- LaCoInGaBi in #47, 1 + 1 superlattice: vdW-DF incompressibility 52 GPa
- ZrNbFe in #59, 2 + 2 superlattice: MACE-MPA-0 (machine-learned potential) incompressibility 159 GPa
- Au₂InSn in #187, 3 + 3 superlattice: r²SCAN (remark: doubtful: differences from other cells or methods may come from unequal k-meshes, smearings or other settings) incompressibility 86 GPa
- NiAuAg₂ in #160: MACE-MPA-0 (machine-learned potential) incompressibility 105 GPa